amorphous SiO<sub>2</sub> with 4.1×10¹⁴ OH/cm², reaction O-H* + Hf(NMe2)4 → O-Hf(NMe2)3* + HNMe2 (Hf(NMe2)4 = tetrakis(dimethylamido)hafnium) at a full inhibitor layer of (3-aminopropyl)triethoxysilane (bound by APTES + H* → SiC7H18NO2* + C2H6O; 1.4 per nm²), 1.45 nm² supercell; r²SCAN+rVV10 (remark: not checked against measurements; from a constrained structure, not a true saddle; one patch of a glass that a learned potential made; the slab has a lower form); apparent barrier (transition state vs. separated reactants) -0.42 eV; E<sub>a</sub> from the adsorbed state 0.32 eV
amorphous HfO<sub>2</sub> with 6.7×10¹⁴ OH/cm², reaction O-[C3H9Si]* + Hf(MeCp)2Me(OMe) → O-Hf(MeCp)2(OMe)* + [C3H9Si]Me (Hf(MeCp)2Me(OMe) = methoxo(methyl)bis(methylcyclopentadienyl)hafnium) at a full inhibitor layer of (dimethylamino)trimethylsilane (bound by SiMe3(NMe2) + H* → SiC3H9* + C2H7N; 2.5 per nm²), 1.19 nm² supercell; optB88-vdW//r²SCAN+rVV10 (remark: not checked against measurements; a higher saddle may lie on the way; a spectator ligand has slipped on or left its metal; an unconfirmed saddle; one patch of a glass that a learned potential made); apparent barrier (transition state vs. separated reactants) 2.45 eV; E<sub>a</sub> from the adsorbed state 3.53 eV
a-Si<sub>3</sub>N<sub>4</sub> with 4.3 NH<sub>2</sub>/nm² and 4.3 NH/nm², reaction [C2H2N3]* + MoO2Cl2 → Cl* + [C2H2N3]MoO2Cl at a full inhibitor layer of 1,2,4-triazole (bound by triazole + NH2* → C2H2N3* + NH3; 3.4 per nm²), 1.16 nm² supercell; optB88-vdW//r²SCAN+rVV10 (remark: not checked against measurements; an unconfirmed saddle; its edge-sharing tetrahedra may be unusually reactive; one patch of a glass that a learned potential made; the slab has a lower form); apparent barrier (transition state vs. separated reactants) 0.51 eV; E<sub>a</sub> from the adsorbed state 1.80 eV
Mo (110), bare, reaction MoCl5 → MoCl4* + Cl* at a full inhibitor layer of acetylacetone (enol) (bound by Hacac → C5H7O2* + ½ H2; 3.3 per nm²), less one molecule per cell,, 1.54 nm² supercell; optB88-vdW//r²SCAN+rVV10 (remark: not checked against measurements; an unconfirmed saddle); apparent barrier (transition state vs. separated reactants) -2.65 eV; E<sub>a</sub> from the adsorbed state 0.47 eV
W (110), bare, reaction HfCpCl3 → Hf(C5H5)Cl2* + Cl* (HfCpCl3 = trichloro(cyclopentadienyl)hafnium) at a full inhibitor layer of bis(dimethylamino)dimethylsilane (bound by SiMe2(NMe2)2 → SiC4H12N* + C2H6N*; 1.3 per nm²), 1.48 nm² supercell; optB88-vdW//r²SCAN+rVV10 (remark: not checked against measurements); apparent barrier (transition state vs. separated reactants) 0.70 eV; E<sub>a</sub> from the adsorbed state 1.37 eV; ΔE<sub>rxn</sub> (separated reactants → adsorbed products) 0.52 eV
bare Ru(0001), reaction HfCp(NMe2)3 → Hf(C5H5)(NMe2)2* + NMe2* (HfCp(NMe2)3 = (cyclopentadienyl)tris(dimethylamido)hafnium) at a full inhibitor layer of methanethiol (bound by MeSH → CH3S* + ½ H2; 6.3 per nm²), less one molecule per cell,, 1.57 nm² cell; rev-vdW-DF2//r²SCAN+rVV10 (remark: not checked against measurements; the inhibitors move aside, over an unknown barrier); apparent barrier (transition state vs. separated reactants) 1.72 eV; E<sub>a</sub> from the adsorbed state 2.32 eV; transition-state energy difference between the inhibited and uninhibited surfaces (inhibited − uninhibited, each at its best site) 3.50 eV; ΔE<sub>rxn</sub> (separated reactants → adsorbed products) 1.64 eV
bare Cu(111), reaction Ru(dmbd)(CO)3 → Ru(CO)3* + dmbd* (Ru(dmbd)(CO)3 = tricarbonyl(2,3-dimethylbutadiene)ruthenium) at a full inhibitor layer of pyridine (bound by pyridine → C5H4N* + ½ H2; 4.7 per nm²), 1.48 nm² cell; optB88-vdW//r²SCAN+rVV10 (remark: not checked against measurements; a surface atom is drawn up, over an unknown barrier; from a constrained structure, not a true saddle); apparent barrier (transition state vs. separated reactants) 2.68 eV; E<sub>a</sub> from the adsorbed state 3.33 eV
amorphous Al<sub>2</sub>O<sub>3</sub> with 7.2×10¹⁴ OH/cm², reaction C6H4N3* + H2 → benzotriazole + H* at a full inhibitor layer of benzotriazole (bound by benzotriazole + OH* → C6H4N3* + H2O; 3.6 per nm²), 1.11 nm² supercell; r²SCAN+rVV10 (remark: this method missed its lab check on layers' densities and losses; one patch of a glass that a learned potential made; other bonds change too; the slab has a lower form); apparent barrier (transition state vs. separated reactants) 1.41 eV; ΔE<sub>rxn</sub> (separated reactants → adsorbed products) 0.40 eV; ΔE, separated reactants → separated products 1.85 eV; ΔE<sub>des</sub> (gaseous product) 1.45 eV